Formula	System	Functional	Remark	Result
a-Ga-Zn-O (cation ratio Ga:Zn = 2:1)	Ga atom (bonded to 4 O; 3.02 Å from the defect) at an O vacancy (charge +2; the missing O was bonded to 3 Ga; nearest metals Ga at 2.1 Å, Ga at 2.1 Å, Ga at 2.6 Å, Ga at 2.8 Å and Zn at 2.9 Å)	r²SCAN	such values missed their lab check; a learned potential made the glass	quadrupole interaction constant C_Q of the ⁷¹Ga nucleus 5.6 MHz; EFG tensor asymmetry 0.38
amorphous 1:4:1 indium-gallium-zinc oxide	Ga atom (bonded to 5 O; 3.41 Å from the defect) at interstitial H (charge +1; as a hydroxyl; nearest metals Zn at 2.4 Å, Ga at 2.6 Å, In at 2.7 Å, Ga at 2.9 Å and Ga at 3.3 Å)	LAK on r2SCAN geometries	such values missed their lab check; a learned potential made the glass	quadrupole interaction constant C_Q of the ⁷¹Ga nucleus 13.6 MHz
amorphous In-Ga oxide (In:Ga = 1:5)	Ga atom (bonded to 4 O at 1.86 to 1.88 Å), defect-free, quenched sample 8	LAK on r2SCAN geometries	such values missed their lab check; a learned potential made the glass	quadrupole interaction constant C_Q of the ⁷¹Ga nucleus 17.2 MHz
a-Ga-Zn-O (cation ratio Ga:Zn = 5:1)	Ga atom (bonded to 4 O; 3.96 Å from the defect) at interstitial H (charge -1; as H on metal; nearest metals Ga at 1.7 Å, Zn at 1.7 Å, Ga at 3.0 Å, Ga at 3.1 Å and Ga at 3.2 Å)	HSE06 on r2SCAN geometries	such values missed their lab check; a learned potential made the glass; usually not the lowest form at this charge; includes a lasting rearrangement of the glass	quadrupole interaction constant C_Q of the ⁷¹Ga nucleus 16.1 MHz
Ga2O3 (amorphous)	Ga atom (bonded to 5 O; 3.83 Å from the defect) at an O vacancy (charge 0; the missing O was bonded to 3 Ga; nearest metals Ga at 1.4 Å, Ga at 1.8 Å, Ga at 2.2 Å, Ga at 2.8 Å and Ga at 3.0 Å)	LAK on r2SCAN geometries	such values missed their lab check; a learned potential made the glass; the sign means little, as η is near 1	quadrupole interaction constant C_Q of the ⁷¹Ga nucleus 22.5 MHz